First-principles data

| crystal | system | method | remark | reaction threshold energy from thermochemistry at 0 K [eV] |
|---|---|---|---|---|
| gas-phase dissociative electron attachment e⁻ + SiBr(OMe)3 → SiBr(OMe)2 + OCH3⁻ | - | CCSD(T)//ωB97X-D3(BJ) | not checked against measurements | 3.75 |
| gas-phase DEA channel Mn(CF3)(CO)5 + e⁻ → Mn(CO)5⁻ + CF3 | - | r2SCAN-D4//ωB97X-D3(BJ) | not checked against measurements; the double hybrid and the other functionals disagree | -0.54 |
| the gas-phase ion-pair formation e⁻ + AlCl2(SMe) → AlCl2⁻ + SMe⁺ (rearranged) + e⁻ | - | ωB97M-V//ωB97X-D3(BJ) | not checked against measurements | 9.26 |
| gas-phase ion-pair formation e⁻ + As(NH2)(OtBu)2 → As(NH2)(OtBu)⁺ + OtBu⁻ + e⁻ | - | PBE0-D3(BJ)//ωB97X-D3(BJ) | not checked against measurements | 7.78 |
| gas-phase dissociative electron attachment e⁻ + PMe2(NiPr2) → PMe2 + NiPr2⁻ | - | r2SCAN-D4//ωB97X-D3(BJ) | not checked against measurements | 1.90 |
| electron-induced heterolytic dissociation Mo(CO)3(NH3) → Mo(CO)3⁻ + NH3⁺ in the gas phase | - | CCSD(T)//ωB97X-D3(BJ) | not checked against measurements | 10.11 |
| gas-phase dissociative electron attachment e⁻ + Ta(NtBu)Br → TaBr⁻ + NtBu | - | CCSD(T)//ωB97X-D3(BJ) | not checked against measurements; a ground state's spin is unsure | 4.81 |
| gas-phase dissociative electron attachment e⁻ + ScCp2(SiH3) → ScCp2⁻ + SiH3 | - | B2GP-PLYP-D3(BJ)//ωB97X-D3(BJ) | not checked against measurements; a ground state's spin is unsure | 2.67 |
| gas-phase negative ion formation via e⁻ + PtF5 → PtF4⁻ + F | - | CCSD(T)//ωB97X-D3(BJ) | not checked against measurements | -4.06 |
| gas-phase dissociative electron attachment e⁻ + Y(NEtMe)2(OH) → Y(NEtMe)2⁻ + OH | - | PBE0-D3(BJ)//ωB97X-D3(BJ) | not checked against measurements | 4.60 |
| gas-phase ion-pair formation e⁻ + LaCl3(PMe3) → LaCl3⁻ + PMe3⁺ + e⁻ | - | B2GP-PLYP-D3(BJ)//ωB97X-D3(BJ) | not checked against measurements | 7.65 |
| gas-phase dissociative ionization e⁻ + Te(OiPr)2 → Te(OiPr) + OiPr⁺ (rearranged) + 2 e⁻ | - | PBE0-D3(BJ)//ωB97X-D3(BJ) | not checked against measurements | 7.97 |
| gas-phase dissociative ionization e⁻ + HfI(NMe2)3 → HfI(NMe2)2 + NMe2⁺ (rearranged) + 2 e⁻ | - | ωB97M-V//ωB97X-D3(BJ) | not checked against measurements | 10.05 |
| the gas-phase dissociative electron attachment e⁻ + W(CO)4(PMe3) → W(CO)4⁻ + PMe3 | - | B2GP-PLYP-D3(BJ)//ωB97X-D3(BJ) | not checked against measurements | 0.47 |
| gas-phase dissociative ionization e⁻ + Pt(CO)3(py) → Pt(CO)2(py)⁺ + CO + 2 e⁻ | py: pyridine | r2SCAN-D4//ωB97X-D3(BJ) | not checked against measurements | 8.01 |
| the gas-phase dissociative ionization e⁻ + Sb(tBu)Cl2 → SbCl2 + tBu⁺ + 2 e⁻ | - | r2SCAN-D4//ωB97X-D3(BJ) | not checked against measurements | 8.74 |
| gas-phase dissociative electron attachment e⁻ + Mg(OH)(hfac) → Mg(OH)⁻ + hfac | hfac: hexafluoroacetylacetonato | PBE0-D3(BJ)//ωB97X-D3(BJ) | not checked against measurements | 4.13 |
| hmds⁻ formation by dissociative electron attachment to gas-phase MoF5(hmds), with neutral MoF5 as co-fragment | hmds: bis(trimethylsilyl)amido | ωB97M-V//ωB97X-D3(BJ) | not checked against measurements | -0.29 |
| electron-induced heterolytic dissociation FeCl(CO)3 → FeCl(CO)2⁻ + CO⁺ in the gas phase | - | CCSD(T)//ωB97X-D3(BJ) | not checked against measurements; some of this molecule's thresholds have a large triples correction; a ground state's spin is unsure | 12.75 |
| gas-phase dissociative electron attachment e⁻ + MgCp(OtBu) → MgCp⁻ + OtBu | - | ωB97M-V//ωB97X-D3(BJ) | not checked against measurements | 3.17 |
| gas-phase dissociative ionization e⁻ + Mg(NH2)(NHtBu) → Mg(NHtBu) + NH2⁺ + 2 e⁻ | - | CCSD(T)//ωB97X-D3(BJ) | not checked against measurements | 14.77 |
| gas-phase ion-pair formation e⁻ + Ti(NHtBu)(OMe)3 → Ti(OMe)3⁻ + NHtBu⁺ (rearranged) + e⁻ | - | B2GP-PLYP-D3(BJ)//ωB97X-D3(BJ) | not checked against measurements | 8.38 |
| gas-phase dissociative ionization e⁻ + YCp2H → YCpH + Cp⁺ + 2 e⁻ | - | r2SCAN-D4//ωB97X-D3(BJ) | not checked against measurements | 12.63 |
| gas-phase dissociative electron attachment e⁻ + Ti(SiMe3)(OMe)3 → Ti(SiMe3)(OMe)2⁻ + OCH3 | - | ωB97M-V//ωB97X-D3(BJ) | not checked against measurements | 3.58 |
| the gas-phase dissociative ionization e⁻ + W(CO)5(SMe2) → W(CO)4(SMe2) + CO⁺ + 2 e⁻ | - | r2SCAN-D4//ωB97X-D3(BJ) | not checked against measurements | 15.77 |
| gas-phase dissociative ionization e⁻ + Nb(O)H(OiPr)2 → NbH(OiPr)2⁺ + O + 2 e⁻ | - | PBE0-D3(BJ)//ωB97X-D3(BJ) | not checked against measurements | 13.74 |
| gas-phase ion-pair formation e⁻ + S(OtBu)2 → S(OtBu)⁻ + OtBu⁺ (rearranged) + e⁻ | - | r2SCAN-D4//ωB97X-D3(BJ) | not checked against measurements | 7.02 |
| gas-phase dissociative ionization e⁻ + YCl2(NHtBu) → YCl(NHtBu) + Cl⁺ + 2 e⁻ | - | CCSD(T)//ωB97X-D3(BJ) | not checked against measurements | 18.28 |
| the gas-phase ion-pair formation e⁻ + Co(EtCp)(OH) → Co(OH)⁺ + EtCp⁻ + e⁻ | - | r2SCAN-D4//ωB97X-D3(BJ) | not checked against measurements | 9.92 |
| gas-phase dissociative electron attachment e⁻ + AlCl2(OPh) → AlCl(OPh) + Cl⁻ | - | CCSD(T)//ωB97X-D3(BJ) | not checked against measurements | 1.50 |
| the gas-phase ion-pair formation e⁻ + IrCp(CO)(NCMe) → IrCp(NCMe)⁻ + CO⁺ + e⁻ | NCMe: acetonitrile | PBE0-D3(BJ)//ωB97X-D3(BJ) | not checked against measurements | 15.28 |
| gas-phase dissociative electron attachment e⁻ + WOCl4(thf) → WCl4(thf)⁻ + O | thf: tetrahydrofuran | r2SCAN-D4//ωB97X-D3(BJ) | not checked against measurements | 4.56 |